At the r2SCAN level, Pt2ZrAl [Pnma, No. 62] shows a formation energy of -1.14 eV atom⁻¹. At the r2SCAN+U level, breathing pyrochlore LiGaCr4O8 shows a formation energy of -2.38 eV atom⁻¹. At the r2SCAN+rVV10 level, C10H10Cl4N6Zn [Cmc2_1, No. 36] shows a formation energy of -0.26 eV atom⁻¹. According to r2SCAN, K3Ag [Fm-3m, No. 225] has a formation energy of 0.17 eV atom⁻¹.